Formula	Space group	Functional	Assured hole complexity factor calculated with the HSE06 hybrid functional	Assured DOS mass md* for holes from HSE06 [m_e]	HSE06 conduction-band complexity factor	me* (HSE06, lightest direction) [m_e]	me* (HSE06, heaviest direction) [m_e]	Smallest HSE06-calculated vertical energy difference between the electron band and the next band near the CB edge [eV]
chalcopyrite ZnGeP2	I-42d	HSE	1.2	0.49	4.2	0.30	0.45	0.00
chalcopyrite CuAlSe₂	I4̄2d	HSE	0.9	0.71	0.9	0.16	0.17	0.40